Calculated properties

formula	symmetry	theory	layer thickness between outermost nuclei [Å]
Na3NpI7	Cm	r²SCAN+rVV10	3.59